Calculated properties

Within DFT-r2SCAN, Ti4VSn3 (P-31m, trigonal) is found to have an E_f of -0.34 eV per atom.

RhIrO3 (P2_1/c, monoclinic) was studied in DFT-r2SCAN, where its calculated band gap Eg equals 0.96 eV.

SrZnF4 (Cmc2_1, orthorhombic) was studied in DFT-r2SCAN, where its theoretical density equals 4.64 g/cm3, its formation energy ΔEcp relative to the most competing phases equals 15 meV/atom and its atomisation energy per atom equals 4.53 eV per atom.

Within DFT-r2SCAN, ThIrGa3 (I4mm, tetragonal) is found to have a theoretical density of 10.91 g/cm3, a formation energy ΔEcp relative to the most competing phases of 35 meV/atom, an atomisation energy per atom of 5.04 eV per atom and a density of states at the Fermi level of 0.44 per eV per atom.

Sr2InN (Pmma, orthorhombic) was studied in r2SCAN+rVV10, where its net magnetic moment μ equals 0.00 Bohr magnetons per atom.

EuSiF6 (R-3m) was studied in r2SCAN, with faces that a learned potential relaxed and DFT didn't, where its nanoparticle formation energy ΔEf at a size of 5 nm, using slab models relaxed only with a machine-learned interatomic potential equals -3.701 eV per atom.

TiNb4Sn2Si (I4/mcm, tetragonal) was studied in DFT-r2SCAN, where its E_f equals -0.45 eV per atom.

Na3SbO3 (I-43m) was studied in DFT-r2SCAN, where its net magnetic moment μ equals 0.00 Bohr magnetons per atom.

SrSn2S3 (P-3m1, trigonal) was studied in DFT-r2SCAN, where its theoretical density equals 4.50 g/cm3, its formation energy ΔEcp relative to the most competing phases equals 107 meV/atom and its atomisation energy per atom equals 3.91 eV per atom.

Be2PoTe (I-42d, tetragonal) was studied in r2SCAN+rVV10, where its atomic volume equals 23.6 Å3/atom.

Within our DFT code (PBEsol), HfO2: polar orthorhombic HfO2 with 1 Al and 3 H added, and 1 Hf removed, structure 379fcd is found to have an E_rel (start = 0) of -0.29 eV.

sodium-doped SnSe with a dopant concentration of 10^18.15 cm⁻³, annealed at 275 °C after growth at 400 °C, an anion share of 1 and a hydrogen partial pressure of 10^−2.5 bar was studied in VASP (PBEsol) (remark: an upper limit), where its log10 of the compensating charge density in e/cm³ equals 12.